Computed values

With r2SCAN+rVV10, we obtain for amorphous silicon aluminum lanthanum oxide (Al/(Si+Al+La) = 0.35, La/(Si+Al+La) = 0.15) (remark: a learned potential made the glass) a mass density of 3.287 g/cc, a Young's modulus of elasticity of 87.1 GPa, a mean cation coordination number of 4.58, an avg. bond length of 1.889 angstrom and a formation energy relative to the pure elements of -3.18 eV atom⁻¹.
Calculations on amorphous Zn51In33Hf8Sn8 oxide with r2SCAN+rVV10 (remark: a learned potential made the glass) yield a mass density of 6.567 g/cc, a Young's modulus of elasticity of 103 GPa, a mean cation coordination number of 5.01, an avg. bond length of 2.074 angstrom and a formation energy relative to the pure elements of -1.86 eV atom⁻¹.
Calculations on amorphous AlSiON (22.4 at.% Al, 17.6 at.% Si, 42.6 at.% O and 17.4 at.% N) with r2SCAN+rVV10 (remark: a learned potential made the glass) yield a mass density of 2.952 g/cc, a Young's modulus of elasticity of 159 GPa, a mean cation coordination number of 4.18, an avg. bond length of 1.764 angstrom and a formation energy relative to the pure elements of -2.48 eV atom⁻¹.
With r2SCAN+rVV10, we obtain for amorphous hafnium lanthanum silicon oxide (La/(Hf+La+Si) = 0.35, Si/(Hf+La+Si) = 0.06) (remark: a learned potential made the glass) a mass density of 7.863 g/cc, a Young's modulus of elasticity of 113 GPa, a mean cation coordination number of 6.40, an avg. bond length of 2.241 angstrom and a formation energy relative to the pure elements of -3.72 eV atom⁻¹.